DFT results

According to PBE0-D3(BJ), the gas-phase reaction Al(iPr-amd)I2 → AlHI2 + CH3CH(CH3)NC(CH3)NC(CH3)CH3 (iPr-amd: N,N'-diisopropylacetamidinate) (remark: a bond opens before this saddle, over an unknown barrier) has an imaginary-mode wavenumber at the first-order saddle point, sign dropped of 361 cm^-1, a d<sub>TS</sub>(C-H), breaking bond of 1.787 Å, a d<sub>TS</sub>(Al-N), breaking bond of 3.016 Å and an Al···H distance in the TS geometry (bond making) of 1.615 Å.
According to scalar-relativistic Hartree-Fock, a free pair of neutral vanadium and cadmium atoms (lowest-lying state found, measured from the free-atom dissociation limit) (remark: not checked against measurements) has an E<sub>int</sub> at R = 2 Å of 4.430 eV, an E<sub>int</sub> at R = 2.2 Å of 2.410 eV, an E<sub>int</sub> at R = 2.4 Å of 1.386 eV and an E<sub>int</sub> at R = 2.6 Å of 0.869 eV.
At the DFT-LDA level, a (110) superlattice of rock-salt MgO and CaO (3 and 1 cation planes in turn, stress-free, space group Pmmm, pseudocubic axes a ≤ b, single domain at 0 K and fixed strain) (remark: not checked against measurements; r2SCAN+rVV10 misses the rise in permittivity seen in real (Be,Mg)O films) shows an out-of-plane ε<sub>r</sub> between E = ±1 MV/cm of 12.3, an electric-field-induced polarisation along the stacking direction at 1 MV/cm of 1.00 μC/cm2 and a stored energy density ∫E dP from 0 to 1 MV/cm normal to the layers of 0.50 J/cm³.
According to r2SCAN ΔSCF, an O atom (neighbours Ga at 1.84 Å (which has 4 O), Zn at 1.98 Å (4 O), In at 2.11 Å (5 O); 3.14 Å from the defect) at an O vacancy (charge +2; the missing O was bonded to 2 In and 1 Ga; nearest metals In at 2.2 Å, Ga at 2.3 Å, Zn at 2.8 Å and In at 3.3 Å) in amorphous InGaZnO<sub>4</sub> with a low mass density of 4.75 g cm⁻³ (remark: not checked against measurements; a learned potential made the glass; includes a lasting rearrangement of the glass; without the cell's charged background, about 0.2 eV higher per unit of positive charge) has an O 1s XPS binding energy shift vs. the mean over O atoms in the defect-free film of 0.14 eV.
At the ωB97M-V without VV10//ωB97X-D3(BJ) level, gaseous Ni(CO)3(NCMe) (name: (acetonitrile)tricarbonylnickel) (remark: not checked against measurements) shows a mean static electronic polarizability ⟨α⟩ of 16.0 Å^3.
According to DFT-LDA, monoclinic P21/c Hf<sub>0.5</sub>Zr<sub>0.5</sub>O<sub>2</sub> co-doped with Lu (12.5%) and Ta (12.5%) on the cation sublattice (zero stress, one Hf<sub>12</sub>Zr<sub>12</sub>Lu<sub>4</sub>Ta<sub>4</sub>O<sub>64</sub> special quasirandom structure (SQS)) has a ⟨ε^S⟩, static relative permittivity of 18.9, a lowest principal low-frequency permittivity at constant strain, electronic plus ionic of 15.3, an intermediate principal value of the clamped static dielectric tensor of 19.7 and a largest principal static relative permittivity ε^S of 21.8.
At the r2SCAN meta-GGA level, O trapped at a vacancy of Ti in TiAl (P4/mmm) (remark: not checked against measurements; run without spin, though r2SCAN would give the crystal moments) shows a base-10 logarithm of the number of vacancies per host atom needed to bind half of the oxygen atoms at 100 °C of -7.7, a base-10 logarithm of the number of vacancies per host atom needed to bind half of the oxygen atoms at 400 °C of -4.7 and a base-10 logarithm of the number of vacancies per host atom needed to bind half of the oxygen atoms at 800 °C of -3.3.
According to r2SCAN meta-GGA, migration of the B<sub>C</sub>–Vac<sub>C</sub> pair in diamond (carbon) (path: the lowest for long-range travel, charge -2) (remark: the pair may not be bound; it may have changed its form; this method missed its lab check) has an activation energy for migration in the most favorable orientation, (001) biaxial strain of +2% of 3.673 eV.
At the ωB97M-V//ωB97X-D3(BJ) level, the gas-phase dissociation SiF4(NHMe2)⁻ (in loosely held pieces) → SiF3(NHMe2)⁻ (as loosely held pieces) + F (remark: not checked against measurements; the ion is at best metastable; a dipole-bound anion wouldn't show in this basis) shows a 0 K dissociation energy of 4.06 eV.
At the r2SCAN meta-GGA level, Se on N's site in β-Si3N4 (P63/m) (on the N site with 3 Si neighbours at a mean 1.74 Å, net spin 1 μB at charge -2 and 0 μB at charge -3) (remark: it has rearranged away from the named sites; one charge is never the lowest (negative U)) shows a ΔQ (-2/-3) of 6.97 amu^½ Å and a largest shift in atomic position between the relaxed -2 and -3 charge states of 0.59 Å.
At the detailed balance with unit sticking on rev-vdW-DF2 level, Ru(chd)(CO)3 adsorbed on Ru(0001) (chd: 1,3-cyclohexadiene) (remark: this method missed its lab check on binding energies) shows a log10 k<sub>des</sub> (s⁻¹) at 200 °C of -19.1, a log10 k<sub>des</sub> (s⁻¹) at 300 °C of -12.1 and a log10 k<sub>des</sub> (s⁻¹) at 400 °C of -7.3.
At the LAK ΔSCF on r2SCAN geometries level, an O atom (of a hydroxyl; neighbours Zn at 1.93 Å (which has 4 O), Zn at 2.02 Å (5 O), Zn at 2.38 Å (5 O); H at 0.971 Å; 0.97 Å from the defect) at interstitial H (charge -1; as a hydroxyl; nearest metals Zn at 2.4 Å, Zn at 2.4 Å, Ga at 2.5 Å, Zn at 2.6 Å and Ga at 2.8 Å) in amorphous 4:2:3 indium-gallium-zinc oxide (remark: a learned potential made the glass; it may ionize in a larger cell; metals trap two of the electrons, and in HSE06 such forms are almost never as stable as charge +1; without the cell's charged background, about 0.2 eV higher per unit of positive charge) shows an O 1s XPS binding energy shift vs. the mean over O atoms in the defect-free film of 1.12 eV.